First-principles data

Crystal & Symmetry & Case & Method & Remark & Result \\
\hline
La3NiGaS7 & P63 & at 300 K & r²SCAN & - & median free path (heat carriers) 48 nm; median speed (heat carriers) 2.4 km/s; median lifetime (heat carriers) 15 ps \\
orthorhombic LuFeO3 & Pnma & at 600 K & r2SCAN+U & - & cubic forces at classical thermal displacements percent of harmonic 20; four phonon percent of heat carrying phonons scattering 20; tunnelling percent of conductivity 27 \\
rhombohedral Ag2ZrTeO6 & No. 148 & at 300 kelvin & r²SCAN & - & lattice thermal conductivity (a) 3.9 W/(m K); lattice thermal conductivity (b) 3.9 W/(m K); lattice thermal conductivity (c) 4.1 W/(m K) \\
rhombohedral chromium(III) sulfide & - & at 600 kelvin & r²SCAN & - & lattice thermal conductivity 7.1 W/(m K); isotopically pure lattice thermal conductivity 7.1 W/(m K); lattice thermal conductivity in 100 nm grains 4.9 W/(m K); lattice thermal diffusivity 3.1 mm²/s; isochoric heat capacity 2.32 MJ/(m³ K); heat capacity weighted anharmonic linewidth percent of frequency 1.3 \\
BaMg2F7 & Cmmm & - & r²SCAN & has imaginary modes & most imaginary phonon frequency -207 cm-1; highest phonon frequency 591 cm-1; highest longitudinal phonon frequency at gamma 591 cm-1 \\
hexagonal Ba3Sr3Bi2N2 & No. 194 & - & r2SCAN+rVV10 and r2SCAN & - & strongest infrared line 287 cm-1; strongest infrared line's intensity 5581 km/mol; total infrared intensity 9817 km/mol; highest polar longitudinal frequency 364 cm-1 \\
monoclinic Hg2As3Br & No. 15 & hole carriers & r2SCAN + spin-orbit coupling & The undoped crystal's own electrons and holes change the coefficient by 10 μV/K or more up to 10¹⁸ per cm³ at 900 K, and the second set's often at heavier doping and lower temperature too. Those values hang on the gap, and on giving electrons and holes the same relaxation time. r2SCAN usually makes a gap too narrow. HSE06 gives these bands a gap of 1.45 eV & Seebeck coefficient at 600 K (doping 1e+18 per cm³) 667 μV/K; Seebeck coefficient at 600 K (doping 1e+19 per cm³) 469 μV/K; Seebeck coefficient at 600 K (doping 1e+20 per cm³) 280 μV/K; Seebeck coefficient at 600 K (doping 1e+21 per cm³) 127 μV/K \\
orthorhombic PtSiSb & No. 61 & electron transport & HSE06 + spin-orbit coupling & - & highest power factor over relaxation time (300 K) 8.8 ×10¹⁰ W/(m K² s); highest power factor over relaxation time (600 K) 25 ×10¹⁰ W/(m K² s); highest power factor over relaxation time (900 K) 44 ×10¹⁰ W/(m K² s) \\